Computed values

Crystal	Symmetry	Case	Functional	Calculated band gap [eV]
germanium	-	(111) surface, 6.7 Å film, hydrogen-capped	hybrid DFT (HSE06)	1.26
HfSeTe	P3m1	free-standing 2D crystal, 3 layers	vdW-DF-C09	0.00
Ti2NbN3	I4/mmm	-	revPBE	0.00
CsPbICl2	P4/mmm	-	hybrid DFT (HSE06)	2.25